First-principles data

| formula | case | functional | remark | result |
|---|---|---|---|---|
| anatase TiO2 with 1 Ga for Ti and 1 Ta for Ti in 8 formula units | lowest arrangement found, stress-free, space group P-42m, the ideal anatase cell's axes a ≤ b | LDA | the same calculation in r2SCAN+rVV10 missed its lab check | frequency of the soft mode polarized along a 252 cm-1; soft TO mode frequency for E ∥ b 252 cm-1; soft-mode frequency (E ∥ c) 322 cm-1; soft-mode dielectric strength normalised to the sum over all polar phonons (E ∥ a) 0.52; fraction of the b-axis ionic permittivity due to the soft mode 0.52; proportion of the ionic dielectric response along c arising from the soft phonon 0.39 |
| zero-bias junction of FE Hf0.5Zr0.5O2(001) (Pca2_1) with C-terminated TiC(111) on both sides | 8 cation planes thick, ordered alloy, rock-salt TiC strained to fit the film, single domain, polarization counted from cubic fluorite | r2SCAN+rVV10 | the same calculation in HSE06 missed its lab check; an electrode reconstructed; an interface reacted | conduction-band offset from the electrode Fermi level (P away from the interface) 1.99 eV; electron SBH at the interface on the head side of the polarization vector 2.20 eV; depth of the valence-band maximum below the electrode Fermi level (P away from the interface) 2.67 eV; hole barrier height for polarization directed toward the interface 2.46 eV |